Calculated properties

compound	symmetry	theory	ΔEf [eV/atom]
NiCu	Pmmn, #59	r²SCAN	0.05
Mn2Ti3Nb(PO4)6	R3, #146	r²SCAN+U	-2.72
Zr6AlSn2	P-62m, #189	r²SCAN	-0.50
Y6CrO12	R-3, #148	r²SCAN	-3.37
NaCuPaSe4	P21/m, #11	r²SCAN	-1.14
RaICl	Pnma, #62	r²SCAN+rVV10	-2.57
Mn3Cr3Sb2O16	Cm, #8	r²SCAN+U	-1.86
Rb2CdBr2Cl2	I4/mmm, #139	r²SCAN+rVV10	-1.80
Sr6Te3Se2S	C2/m	r²SCAN+rVV10	-2.20
Rb2AgPBr6	Fm-3m, #225	r²SCAN+rVV10	-1.03
Ni4Pt5Ag	P4/mmm, #123	r²SCAN	-0.11
CeRePO	P4/nmm	r²SCAN	-1.96
BaBiTeO6	P312, #149	r²SCAN	-1.61
Ca5Cu2Ir2O12	P1	r²SCAN	-1.96
Tl3Zn2MnF9	P-3m1, #164	r²SCAN+U	-2.44
AgRuF6	F-43m, #216	r²SCAN	-1.78
Sr7Sb3O2	I4/mmm, #139	r²SCAN+rVV10	-1.81
Cu2GaF6	Pnnm, #58	r²SCAN	-2.13
BaBi2CuS4	Cmcm, #63	r²SCAN+rVV10	-0.84
Li2SrZnF6	R3, #146	r²SCAN	-3.26
Rb2PbAs2O7	C2/c, #15	r²SCAN	-1.66
Ba2Sr	P-3m1, #164	r²SCAN	-0.01
Ag4Mn3O8	R32, #155	r²SCAN+U	-1.22
BaCe2CuS5	I4/mcm	r²SCAN	-2.02
Y4GaGe3	Pmm2	r²SCAN	-0.94
Ba8Sb3AsI4	R-3m	r²SCAN+rVV10	-1.69
TmCo5P3	Pnma, #62	r²SCAN	-0.80
AcScGeO5	C2/c	r²SCAN	-3.13
TiNi5P	P4/mmm, #123	r²SCAN	-0.48
Rb2Pd2Hg	R-3m, #166	r²SCAN+rVV10	-0.14
ScCu4Si2	R-3m	r²SCAN	-0.32
BiSnMoO6	P42nm, #102	r²SCAN+U	-1.74